Calculated properties

We ran DFT (PBEsol) on orthorhombic Pca2_1 ZrO$_{2}$ with La and Ge on 12.5% and 6.25% of the cation sites and compensating V_O on 3.12% of the O sites (unstressed, one Zr$_{26}$La$_{4}$Ge$_{2}$O$_{62}$ SQS, uniform polarization inversion, SA-type oxygen displacement across the cation planes, Pbcm structure on the path) (remark: the same calculation in r2SCAN+rVV10 missed its lab check; the polar phase is strongly distorted; a more distorted form of the stress-free polar phase is lower; includes an atom's hop to another site; real films switch at far lower fields) and found that its forward intrinsic coercive field (maximum-slope estimate from the switching path) is 19.5 MV/cm and its homogeneous-switching coercive field from the path's steepest slope, backward is 29.9 MV/cm.

We ran r2SCAN+rVV10 on polar orthorhombic (Pca21) Hf0.5Zr0.5O2 with Gd on 12.5% of the cation sites, Ti on 6.25% of the cation sites and compensating vacancies on 3.12% of the O sites (stress-free, one quasi-random Hf13Zr13Gd4Ti2O62 cell) (remark: the polar phase is strongly distorted) and found that its effective coordination number of Gd is 7.0, its average bond distance of Gd to its bonded neighbors is 2.320 angstrom, its effective coordination number of Hf is 6.6, its average bond distance of Hf to its bonded neighbors is 2.129 angstrom, its effective coordination number of Zr is 6.5 and its average bond distance of Zr to its bonded neighbors is 2.142 angstrom.

We ran HSE06 on r2SCAN geometries on a Ga atom (neighbours O at 1.78, 1.85 and 1.90 Å; H at 1.59 Å; nearest metal In at 3.08 Å; 1.59 Å from the defect) at an O vacancy holding one H (charge -1; as H on metal; the missing O was bonded to 2 In and 1 Ga; nearest metals Ga at 1.8 Å, In at 2.2 Å, In at 2.2 Å, Ga at 3.4 Å and In at 3.5 Å) in amorphous multicomponent oxide with In, Ga and Zn cations in a mole ratio of 2:3:1 (remark: such values missed their lab check; a learned potential made the glass; it may ionize in a larger cell; metals trap two of the electrons, and in HSE06 such forms are almost never as stable as charge +1; includes a lasting rearrangement of the glass) and found that its ⁷¹Ga quadrupolar coupling constant C_Q is -25.4 MHz and its asymmetry η$_{Q}$ of the quadrupole coupling tensor is 0.55.

We ran optB88-vdW//r2SCAN+rVV10 on the reaction APTES → SiC9H23NO3* (in which the surface's N-Si bond parts; APTES = (3-aminopropyl)triethoxysilane) on amorphous Si3N4 with 4.3 NH2 and 4.3 NH per nm² (1.16 nm² cell) (remark: r2SCAN+rVV10 missed its lab check on barriers; crowded by its periodic images; its edge-sharing tetrahedra may be unusually reactive; one patch of a glass that a learned potential made; the slab has a lower form) and found that its barrier height measured from the adsorbed state is 1.53 eV.

We ran DFT-LDA on polar Pca2₁ ZrO$_{2}$ containing Ba on 3.12% of cation sites together with compensating O-site vacancies on 1.56% of O sites (film orientation (001), biaxial strain +1%, one Zr$_{31}$BaO$_{63}$ SQS, switching path: uniform, polar ↔ spacer layer swap) (remark: the same calculation in r2SCAN+rVV10 missed its lab check; real films switch at far lower fields) and found that its forward intrinsic coercive field (maximum-slope estimate from the switching path) is 16.3 MV/cm and its homogeneous-switching coercive field from the path's steepest slope, backward is 10.0 MV/cm.

We ran RPBE on the Sc vacancy on Si-terminated CrB-type ScSi(110) (ideal cut, lowest-energy termination) (remark: the same calculation in r2SCAN missed its lab check on pure metals' adatoms; its lowest form is 2 × Si vacancy plus Sc vacancy plus 2 × Si adatom; a lower path may exist; a lower form of the defect may exist; uses lower magnetic states in which it wasn't relaxed; this ideal face wouldn't be stable in equilibrium) and found that its saddle-point energy E$_{sp}$ for jumps transverse to [001], measured from the unreconstructed defect is 5.13 eV.

We ran r2SCAN+rVV10 on a shorted capacitor of tetragonal (P4mm) BaTiO3 (001) between Ru-ended RuAl(001) electrodes (16 cation planes thick, ending in TiO2 below and BaO above, CsCl-type RuAl strained to fit the film, abrupt single-domain model, polarized toward the top interface, at the interface that the polarization points toward) (remark: not checked against measurements; the electrode is strained by up to 5.9%) and found that its out-of-plane separation Δz between the film's outermost cations and the electrode's terminating plane is 2.53 angstrom, its rumpling of the electrode's first atomic plane is 0.28 angstrom, its Bader charge per unit area of the electrode half nearer the interface is -0.71 e/nm², its Bader atomic charge averaged over the film's outermost O atoms is -1.24 e and its maximum vertical offset Δz of the film's O from its outermost cations (positive toward the electrode) is 0.06 angstrom.

When La$_{3}$Al in Pm$\bar{3}$m is calculated with PBEsol + Boltzmann transport with electron-phonon scattering (remark: the same calculation in r2SCAN missed its lab check on Hall coefficients for a constant mean free path; the lattice has imaginary phonons at 295 K in one or more functionals; the mean free path is too short for Boltzmann transport to be reliable; the phonons aren't converged), the ordinary Hall coefficient R$_{0}$ in the weak-field limit at 295 K (negative for electron-like carriers) is -0.536 ×10⁻¹⁰ m³/C and the Hall mobility limited by electron-phonon scattering at T = 295 K is 0.54 cm²/(V s).

We ran ωB97X-D3(BJ) on gaseous SiH2(OtBu)⁺ (singlet, cation of: (tert-butoxo)dihydridosilicon) and found that its Hirshfeld partial charge on silicon is 0.79 e, its Hirshfeld charge on each terminal H atom bonded to the central Si is 0.02 e and its Hirshfeld charge of the tert-butoxy group is 0.18 e.

When the CH$_{3}$NH$_{2}$* fragmentation step giving CH$_{3}$* + NH$_{2}$* on an Mo(110) slab is calculated with optB88-vdW//rev-vdW-DF2 (remark: the same calculation in rev-vdW-DF2 missed its lab check; a lower path, on which other bonds change too, may exist; probably too high; only an estimate, as no saddle converged), the activation energy from the adsorbed reactant is 1.49 eV and the transition-state level on the energy profile, with the gas-phase reactant as zero is 0.18 eV.

We ran harmonic transition-state theory on optB88-vdW//rev-vdW-DF2 on CH$_{3}$CH* dissociation to CH$_{3}$C* + H* at the (211) surface of iridium (remark: the same calculation in rev-vdW-DF2 missed its lab check on barriers) and found that its log10(k$_{1}$/s⁻¹), forward step, T = 200 °C is 9.7, its log10(k$_{1}$/s⁻¹), forward step, T = 300 °C is 10.4, its log10(k$_{1}$/s⁻¹), forward step, T = 400 °C is 10.8 and its log10 of the backward rate constant in site⁻¹ s⁻¹ at 300 °C and unit coverages is 5.6.

We ran HSE06 on r2SCAN geometries on an In atom (bonded to 5 O; 3.79 Å from the defect) at an O vacancy holding one H (charge +1; as H on metal; the missing O was bonded to 1 In, 1 Ga and 1 Zn; nearest metals In at 1.9 Å, Ga at 2.3 Å, Zn at 2.4 Å, In at 2.8 Å and In at 3.4 Å) in InGaZnO$_{4}$ with an amorphous structure (remark: such values missed their lab check, which had only other elements; a learned potential made the glass) and found that its indium-115 quadrupolar coupling C_Q is -157 MHz.

When the band of the symmetric Si-H stretch of SiH3 bonded to Ge (one mode per cell) at the reacting site after the step SiH4(g) → SiH3* + H* (at the two atoms of one dimer (bare Si and bare Ge)) on (2×1) Si(001) with H termination everywhere else (2.4 nm² per periodic cell) is calculated with r2SCAN+rVV10 (remark: the product may have lower forms), the harmonic vibrational frequency is 2199 1/cm, the anharmonic wavenumber estimated from a Morse potential is 2122 1/cm and the harmonic wavenumber after deuteration (H → D) is 1564 1/cm.

When layered hexagonal AlN alloyed with Gd (33.3% of the cation sublattice), flat layers imposed (lattice-matched in plane to wurtzite (0001), biaxially strained by -1%, one SQS supercell (Al$_{32}$Gd$_{16}$N$_{48}$)) is calculated with r2SCAN meta-GGA (remark: not checked against measurements), the energy difference from the wurtzite film, E − E$_{film}$(wurtzite) is 416.3 meV per formula unit.

We ran r2SCAN meta-GGA on ZrO$_{2}$ in the tetragonal P42/nmc phase with 12.5% tin substitution on the cation sublattice (0 GPa, Zr$_{28}$Sn$_{4}$O$_{64}$ quasirandom supercell, single configuration) (remark: not checked against measurements) and found that its shortest edge length of the pseudo-cubic unit cell is 5.094 angstrom, its pseudocubic lattice parameter b$_{pc}$, with a$_{pc}$ ≤ b$_{pc}$ ≤ c$_{pc}$ is 5.107 angstrom and its longest edge of the pseudocubic cell is 5.286 angstrom.

When 3C-SiC (F-43m) with Al on 1.56% of the C sites (7.6×10²⁰ cm⁻³) (periodic array of neutral dopants, at the undoped r2SCAN lattice, no spin-orbit coupling) is calculated with TASK on r2SCAN geometries (remark: not checked against measurements; one dopant per cell can't show mixed charge states), the free carriers per dopant in the host bands is 0.00.

When a dangling bond of Si3≡Si• type near the Si(001)/Si$_{2}$N$_{2}$O interface (1.0 Å into the Si from interface 2, total charge -1, reaction: Si-H → H in one of that atom's back bonds) is calculated with r2SCAN meta-GGA (remark: one path at one site in one model; a carrier stays in the bands, so the reacting atoms have another charge; only H's modes are counted; the same calculation in HSE06 missed its lab check), the zero-point energy of the transition state minus that of the reactant state, with hydrogen is -0.063 eV, the zero-point energy correction to the forward activation energy, with deuterium is -0.044 eV, the ZPVE correction to the reverse reaction barrier with H is -0.028 eV, the ZPE correction to the reverse activation energy (D) is -0.020 eV, the ΔE$_{ZPE}$ (reaction, H) is -0.035 eV and the ZPE(final state) − ZPE(initial state), D isotope is -0.025 eV.

When the gas-phase reaction Zn(OiPr)2 → Zn(OH)(OiPr) + propene is calculated with CCSD(T)//PBE0-D3(BJ) (remark: not checked against measurements), the one-step enthalpic barrier at 298 K is 256.4 kJ mol⁻¹.

When amorphous SiO$_{2}$ bearing 4.1 OH per nm², with adsorbed C$_{2}$H$_{4}$ (coverage 0.69 per nm², reacted: 1 of its C on 1 Si, 1 of its C on 1 O, inserted into a surface bond, and in the surface 1 Si-O bond opened) is calculated with rev-vdW-DF2//r2SCAN+rVV10 (remark: the same calculation in r2SCAN+rVV10 missed its lab check; one small patch, and a learned potential made the glass; the surface is metastable, as it has a lower form; other products may be lower), the ΔE$_{ads}$, reactive, from the gas phase (exothermic < 0) is -0.48 eV.

When a free-standing (110) film of 8 cation layers cut from zinc blende (F-43m) GaN (indices in the a, b, c = 4.5, 4.5, 4.5 Å setting, adsorbate-free) is calculated with one-shot HSE06 on r2SCAN+rVV10 orbitals and geometries (remark: this method missed its lab check; the k-mesh can miss a band edge), the mean bulk-based ionization potential (IP) of the top and bottom surfaces is 6.71 eV.

We ran r2SCAN+rVV10 on a full inhibitor layer of bis(dimethylamino)dimethylsilane (bound by SiMe2(NMe2)2 + H* → SiC4H12N* + C2H7N) on amorphous HfO$_{2}$ surface with an OH density of 6.7 nm⁻² (inhibitor coverage 1.7 nm⁻² (molecules), 1.19 nm² cell) (remark: one patch of a glass that a learned potential made; sensitive to the site; the full layer is bonded otherwise than a lone molecule) and found that its widest opening diameter with the most weakly bound molecule removed is 8.4 angstrom, its vdW surface coverage fraction is 0.65, its maximum pinhole diameter is 3.9 angstrom and its mean z$_{top}$ of the molecules above the surface is 3.8 angstrom.

When one CH4 molecule in amorphous-phase Si$_{4}$O$_{5}$N$_{2}$ (in the ring of 6 Si, 1 N and 5 O forming one cell's limiting constriction, whose centre lies 2.07 Å from the nearest atom of the undistorted network, shortest contact 1.82 Å for H···O) is calculated with r2SCAN on r2SCAN+rVV10 geometries (remark: not checked against measurements; a learned potential made the glass), the activation energy of permeability (peak of the lowest-barrier path across the glass, gas-phase reference) is 3.65 eV and the diffusion barrier (highest point on the lowest-barrier path through the glass, relative to the lowest-energy site) is 3.33 eV.

We ran r2SCAN+rVV10 on a coherent epitaxial Os film on Au(110) (2-monolayer film) and found that its WF is 5.17 eV, its d$_{min}$(first layer–Au_sub) is 3.04 angstrom, its q$_{Bader}$ per atom (first layer) is 0.06 e, its surface-layer spin moment per atom, magnitude, from Hirshfeld analysis is 0.35 μB and its top-layer ε$_{d}$ relative to E$_{F}$ is -1.40 eV.

We ran optB88-vdW//rev-vdW-DF2 on the reaction Ti(N(CH3)2)2(HCl)(NH)* → Ti(N(CH3)2)2(NH)* + HCl* on N/Ti-terminated TiN(100) (remark: the same calculation in rev-vdW-DF2 missed its lab check; only an estimate, as no saddle converged; a reactant or product has no intact minimum; further bonds break past the saddle) and found that its activation energy from the adsorbed reactant is 0.23 eV.